Simulation summary

A hydroxyl's O at an O vacancy holding two H (charge +2) in InGaZnO₄ (amorphous, low density, 4.75 g/cm³) was studied in LAK on r2SCAN geometries (remark: such values missed their lab check; a learned potential made the glass; some sites include a lasting rearrangement of the glass), where its average magnitude of C_Q = e²qQ/h for ¹⁷O across 8 sites equals 6.60 MHz, its smallest magnitude of C_Q = e²qQ/h for ¹⁷O among 8 sites equals 3.94 MHz, its ¹⁷O C_Q magnitude (max of 8 sites) equals 7.86 MHz and its standard deviation (1σ) of the magnitude of the ¹⁷O quadrupolar coupling constant C_Q over 8 sites equals 1.27 MHz.